DFT results

## methylated amorphous SiO₂ with 2.8 Si-CH₃/nm² and 1.4 OH/nm² (model of SiOCH), triisobutylaluminium adsorbed, A = 1.45 nm² per cell
transition-state theory on r2SCAN+rVV10 results
remark: not checked against measurements; crowded by its periodic images; one patch of a glass that a learned potential made; the slab may have a lower form
Arrhenius activation energy of molecular desorption at 250 °C: 1.20 eV
log10 of the prefactor of molecular desorption in s⁻¹ at 250 °C: 20.0
common logarithm of k_des in s⁻¹ for the molecularly adsorbed species leaving intact at 150 °C: 5.7
common logarithm of k_des in s⁻¹ for the molecularly adsorbed species leaving intact at 250 °C: 8.5
common logarithm of k_des in s⁻¹ for the molecularly adsorbed species leaving intact at 350 °C: 10.3
common logarithm of k_des in s⁻¹ for the molecularly adsorbed species leaving intact at 450 °C: 11.6